| Crystal | System | Method | Remark | Result |
|---|---|---|---|---|
| a fault with a vector of about [0 -0.5 0.33], which began as the Mo-rich antiphase boundary on (0 0 1) with displacement vector 1/3[0 0 1] in C11b MoSi2 | - | r2SCAN + Landauer transport | this method missed its lab check on pure metals' clean boundaries; it slid to another displacement vector as it relaxed; sensitive to the cell, as the crystal has few channels | areal resistance 20.4 fΩ m²; average electron reflection coefficient 70.9 %; Landauer G/A 0.03482 ×10¹⁵ S/m² |
| (11-23)[1-100] symmetrical tilt boundary in hexagonal close-packed hafnium | - | PBEsol + spin-orbit coupling + Landauer transport | the same calculation in r2SCAN missed its lab check | areal resistance 3.49 fΩ m²; average electron reflection coefficient 65.8 %; Landauer G/A 0.1883 ×10¹⁵ S/m² |
| Σ21 (541)[-111] symmetric tilt grain boundary in CsCl-type RuAl | - | PBEsol + Landauer transport | the same calculation in r2SCAN missed its lab check on pure metals' clean boundaries | areal resistance 0.684 fΩ m²; average electron reflection coefficient 48.3 %; Landauer G/A 0.7064 ×10¹⁵ S/m² |
| C54 TiSi2(001) / 4 atomic planes of bcc Ta(110) / C54 TiSi2(001) junction | stacked bottom to top, 4:10:4 surface unit cells, max. strain 1.2%, successive twists of 4° and 4° between close-packed directions, a < b < c setting | LAK + Landauer transport | the same calculation in r2SCAN missed its lab check on sharp joins of pure metals; an idealized interface | areal resistance 2.75 fΩ m²; average electron reflection coefficient 59.8 %; Landauer G/A 0.2172 ×10¹⁵ S/m² |
| Σ9 (110) twist grain boundary in bcc W | - | PBEsol + spin-orbit coupling + Landauer transport | the same calculation in r2SCAN missed its lab check | areal resistance 1.96 fΩ m²; average electron reflection coefficient 59.6 %; Landauer G/A 0.3034 ×10¹⁵ S/m² |
| Σ9 (221)[1-10] symmetric tilt grain boundary in L12 Al3Sc | - | PBEsol + Landauer transport | the same calculation in r2SCAN missed its lab check on pure metals' clean boundaries | areal resistance 1.72 fΩ m²; average electron reflection coefficient 49.0 %; Landauer G/A 0.2853 ×10¹⁵ S/m² |
| the bcc Mo(110) / C11b WSi2(110) junction | listed from the bottom up, matched at 10:4 surface cells, strained by up to 0.7%, each crystal's close-packed rows turned from the last one's by 5° | r2SCAN + Landauer transport | this method missed its lab check on sharp joins of pure metals; an idealized interface; sensitive to the cell, as the crystal has few channels; a lower structure may exist | areal resistance 8.75 fΩ m²; mean electron reflection probability for incidence from the lower Mo 93.3 %; averaged electron reflection probability from the overlying WSi2 side 41.7 %; Landauer G/A 0.07712 ×10¹⁵ S/m² |
| the C54 TiSi2(001) / 4 atomic planes of bcc Mo(110) / C54 TiSi2(001) junction | listed from the bottom up, matched at 4:11:4 surface cells, strained by up to 2.6%, each crystal's close-packed rows turned from the last one's by 13° then 13°, with a the shortest axis and c the longest | PBEsol + Landauer transport | the same calculation in r2SCAN missed its lab check on sharp joins of pure metals; an idealized interface | areal resistance 2.59 fΩ m²; average electron reflection coefficient 58.0 %; Landauer G/A 0.2237 ×10¹⁵ S/m² |
| the (20-25) twin boundary in WC-type MoP | - | LAK + Landauer transport | the same calculation in r2SCAN missed its lab check on pure metals' clean boundaries; a lower structure may exist; may depend on the cell's size | areal resistance 2.07 fΩ m²; average electron reflection coefficient 59.5 %; Landauer G/A 0.2877 ×10¹⁵ S/m² |
| Σ19 (532)[-111] symmetric tilt grain boundary in fcc Au | - | LAK + Landauer transport | the same calculation in r2SCAN missed its lab check | areal resistance 0.223 fΩ m²; average electron reflection coefficient 16.3 %; Landauer G/A 0.7310 ×10¹⁵ S/m² |
| the (11-26)[1-100] symmetric tilt grain boundary in hcp Os | - | PBEsol + Landauer transport | the same calculation in r2SCAN missed its lab check | areal resistance 0.759 fΩ m²; average electron reflection coefficient 53.1 %; Landauer G/A 0.6997 ×10¹⁵ S/m² |
| Σ11 (441)/(-2-25)[1-10] asymmetric tilt grain boundary in rock-salt TiN | - | LAK + Landauer transport | the same calculation in r2SCAN missed its lab check on pure metals' clean boundaries | areal resistance 1.89 fΩ m²; mean electron reflectivity seen from the (441) grain 70.9 %; mean electron reflectivity seen from the (-2-25) grain 70.4 %; Landauer G/A 0.3735 ×10¹⁵ S/m² |
| bcc niobium (55-4)/(-1-18) grain boundary (Σ3, asymmetric tilt about [1-10]) | - | LAK + Landauer transport | the same calculation in r2SCAN missed its lab check | areal resistance 0.487 fΩ m²; mean electron reflectivity seen from the (55-4) grain 47.0 %; mean electron reflectivity seen from the (-1-18) grain 48.5 %; Landauer G/A 0.9802 ×10¹⁵ S/m² |
| L12 Al3Sc(111) / about 5 Å of melt-quenched TiN / L12 Al3Sc(111) junction | most stable of 3 small sampled cells, bottom-to-top order, close-packed rows aligned, the two electrodes aligned | PBEsol + Landauer transport | the same calculation in r2SCAN missed its lab check on sharp joins of pure metals; a learned potential made the glass; the film has reacted with the leads | areal resistance 4.45 fΩ m²; average electron reflection coefficient 70.6 %; Landauer G/A 0.1589 ×10¹⁵ S/m² |
| (31-43) TB in hcp-Re | - | r2SCAN + Landauer transport | this method missed its lab check | areal resistance 1.30 fΩ m²; average electron reflection coefficient 60.7 %; Landauer G/A 0.4665 ×10¹⁵ S/m² |
| Σ3 [1-10] (11 11 -7)/(-1 -1 17) asymmetric tilt boundary in fcc aluminum | - | r2SCAN + Landauer transport | this method missed its lab check; may include another fault beside the boundary; a lower structure may exist | areal resistance 0.238 fΩ m²; mean electron reflectivity seen from the (11 11 -7) grain 23.3 %; mean electron reflectivity seen from the (-1 -1 17) grain 27.4 %; Landauer G/A 1.064 ×10¹⁵ S/m² |
| hcp Ru(0001) / melt-quenched W2N (thickness ≈ 10 Å) / hcp Ru(0001) trilayer | most stable of 3 small samples, stacking sequence given bottom to top, close-packed rows aligned | r2SCAN + Landauer transport | this method missed its lab check on sharp joins of pure metals; a learned potential made the glass | areal resistance 2.92 fΩ m²; average electron reflection coefficient 83.2 %; Landauer G/A 0.2846 ×10¹⁵ S/m² |
| fcc Cu(111) capped by fcc Ir(111) | listed bottom to top, common cell with 13:12 surface unit cells, peak strain 1.7%, successive crystals' close-packed directions rotated 16° | LAK + Landauer transport | the same calculation in r2SCAN missed its lab check; an idealized interface | areal resistance 0.503 fΩ m²; mean electron reflection probability for incidence from the lower Cu 25.8 %; ⟨R⟩ for electrons impinging from the top Ir lead 57.1 %; Landauer G/A 0.8241 ×10¹⁵ S/m² |
| Σ19 (32-50) twin boundary in WC-type WC | - | LAK + Landauer transport | the same calculation in r2SCAN missed its lab check on pure metals' clean boundaries | areal resistance 11.3 fΩ m²; average electron reflection coefficient 69.6 %; Landauer G/A 0.06162 ×10¹⁵ S/m² |
| fcc Cu(111) – a-W5Si3 – fcc Cu(111) junction, a-W5Si3 melt-quenched and about 10 Å thick | lowest-energy structure out of 3 small models, stacking bottom to top, close-packed rows parallel, leads twin-related to each other | PBEsol + Landauer transport | the same calculation in r2SCAN missed its lab check on sharp joins of pure metals; a learned potential made the glass | areal resistance 2.44 fΩ m²; average electron reflection coefficient 73.1 %; Landauer G/A 0.2996 ×10¹⁵ S/m² |
| the Σ5 (210)[001] symmetric tilt grain boundary in fcc Ir | - | r2SCAN + Landauer transport | this method missed its lab check; may not be converged | areal resistance 0.458 fΩ m²; average electron reflection coefficient 48.4 %; Landauer G/A 1.058 ×10¹⁵ S/m² |
| metal/barrier/metal stack of bcc Mo(110), 3 atomic planes of N-terminated NaCl-structure TiN(111), and bcc Mo(110) | layers bottom-up, 10:9:10 surface cells, max. strain 0.9%, close-packed directions parallel | r2SCAN + Landauer transport | this method missed its lab check on sharp joins of pure metals; an idealized interface | areal resistance 2.34 fΩ m²; average electron reflection coefficient 72.8 %; Landauer G/A 0.3106 ×10¹⁵ S/m² |
| the (32-52) twin boundary in hcp Zr | - | r2SCAN + Landauer transport | this method missed its lab check; may include another fault beside the boundary; a lower structure may exist; may depend on the cell's size | areal resistance 2.24 fΩ m²; average electron reflection coefficient 52.4 %; Landauer G/A 0.2338 ×10¹⁵ S/m² |
| Σ25 (534)[11-2] symmetric tilt grain boundary in CsCl-type IrAl | - | PBEsol + Landauer transport | the same calculation in r2SCAN missed its lab check on pure metals' clean boundaries; may not be converged | areal resistance 7.44 fΩ m²; average electron reflection coefficient 70.8 %; Landauer G/A 0.09516 ×10¹⁵ S/m² |
| Σ11 (113)/[1-10] symmetrical tilt grain boundary in fcc copper | - | r2SCAN + Landauer transport | this method missed its lab check | areal resistance 0.0650 fΩ m²; average electron reflection coefficient 6.86 %; Landauer G/A 1.056 ×10¹⁵ S/m² |
| fcc Rh(111) – a-TiN – fcc Rh(111) junction, a-TiN melt-quenched and about 10 Å thick | mean of 3 small samples, listed from the bottom up, close-packed rows parallel, the two leads twinned | r2SCAN + Landauer transport | this method missed its lab check on sharp joins of pure metals; a learned potential made the glass; the film is partly ordered; it has moments that may be an artifact | areal resistance 6.06 fΩ m² |
| the D023 Al3Zr(114) / 2.6 O atoms per nm² / D023 Al3Zr(114) junction | listed from the bottom up, close-packed rows parallel, the two leads aligned | r2SCAN + Landauer transport | this method missed its lab check on sharp joins of pure metals; an idealized interface | areal resistance 1.36 fΩ m²; average electron reflection coefficient 34.2 %; Landauer G/A 0.2507 ×10¹⁵ S/m² |
| the bcc Mo(110) / Zr-terminated CuAl2-type Zr2Si(110) junction | listed from the bottom up, matched at 10:3 surface cells, strained by up to 1.5%, close-packed rows parallel | PBEsol + Landauer transport | the same calculation in r2SCAN missed its lab check on sharp joins of pure metals; an idealized interface | areal resistance 3.75 fΩ m²; mean electron reflection probability for incidence from the lower Mo 85.2 %; averaged electron reflection probability from the overlying Zr2Si side 44.1 %; Landauer G/A 0.1723 ×10¹⁵ S/m² |
| the hcp Ru(0001) / 4 atomic planes of CsCl-type NiAl(110) / hcp Ru(0001) junction | listed from the bottom up, matched at 13:7:13 surface cells, strained by up to 1.5%, close-packed rows parallel | LAK + Landauer transport | the same calculation in r2SCAN missed its lab check on sharp joins of pure metals; an idealized interface | areal resistance 2.22 fΩ m²; average electron reflection coefficient 79.0 %; Landauer G/A 0.3563 ×10¹⁵ S/m² |
| CsCl-type NiAl(110) / 4 atomic planes of Mo2N (fcc metal with ordered N in half of its octahedral holes)(001) / CsCl-type NiAl(110) junction | stacking sequence from the bottom, 3:2:3 surface-cell match, coherency strain at most 3.2%, relative azimuthal rotation of close-packed rows between neighbours 11° then 11° | LAK + Landauer transport | the same calculation in r2SCAN missed its lab check on sharp joins of pure metals; an idealized interface | areal resistance 3.49 fΩ m²; average electron reflection coefficient 78.1 %; Landauer G/A 0.2239 ×10¹⁵ S/m² |
| fcc Ir(111) / D022 Al3Ti(112) junction | listed bottom to top, common cell with 13:3 surface unit cells, peak strain 2.3%, successive crystals' close-packed directions rotated 21° | r2SCAN + Landauer transport | this method missed its lab check on sharp joins of pure metals; an idealized interface; it has moments that may be an artifact | areal resistance 1.53 fΩ m²; mean electron reflection probability for incidence from the lower Ir 81.1 %; averaged electron reflection probability from the overlying Al3Ti side 29.4 %; Landauer G/A 0.3611 ×10¹⁵ S/m² |
| fcc Cu(111) / Mo-terminated A15 Mo3Al(001) junction | stacking listed from the bottom, 18:4 coincidence supercell, up to 2.2% strain, close-packed rows aligned | PBEsol + Landauer transport | the same calculation in r2SCAN missed its lab check on sharp joins of pure metals; an idealized interface | areal resistance 2.26 fΩ m²; mean electron reflection probability for incidence from the lower Cu 75.0 %; averaged electron reflection probability from the overlying Mo3Al side 50.5 %; Landauer G/A 0.2782 ×10¹⁵ S/m² |